First-principles data

When the hexagonal Cu6InSn (11-20) surface (#187) (13.6 Å thin film) is calculated with hybrid DFT (HSE06), the calculated bandgap is 0.00 eV.
When the (110) surface of MoCu (P4/mmm) (3.6 Å film) is calculated with hybrid DFT (HSE06), the calculated bandgap is 0.00 eV.
When the rhombohedral Ni3AuSn6 (11-20) surface (#166) (8.5 Å thin film) is calculated with hybrid DFT (HSE06), the calculated bandgap is 0.00 eV.
We ran HSE12s on orthorhombic Al2BP3 (#44) and found that its calculated bandgap is 1.53 eV.
When bulk AgCd2GaSe4 (phase not stated) is measured, the band gap is 1.7 eV (293 K, approximate value). When the (010) surface of AgCd2GaSe4 (Cm) (4.2 Å film) is calculated with HSE03, the calculated bandgap is 2.51 eV.
We ran hybrid DFT (HSE06) on the (100) surface of Y2Sc2AlN5 (C2/m) (4.7 Å film) and found that its calculated bandgap is 0.00 eV.
We ran hybrid DFT (HSE06) on the tetragonal MgNiSi (100) surface (#129) (9.6 Å thin film) and found that its calculated bandgap is 0.00 eV.
When the (110) surface of HgF2 (Fm-3m) (21.5 Å film) is calculated with DFT (r2SCAN), the calculated bandgap is 1.51 eV.
When a (010) thin film of Ta5Sn (approximately 14 Å thick, {110} in cubic notation) is calculated with hybrid DFT (HSE06), the calculated bandgap is 0.00 eV.
When a (010) thin film of TiRu3Al2 (≈13-Å-thick layer, film plane {110} in the underlying cubic frame, outermost Al exchanged for Ge) is calculated with HSE03, the calculated bandgap is 0.00 eV.
When a nanosheet of tetragonal Hf3Te2 (#139) (1-layer) is calculated with HSE06+D3(BJ), the calculated bandgap is 0.00 eV.
When orthorhombic AgSn2Bi (#63) is calculated with hybrid DFT (HSE06), the calculated bandgap is 0.00 eV.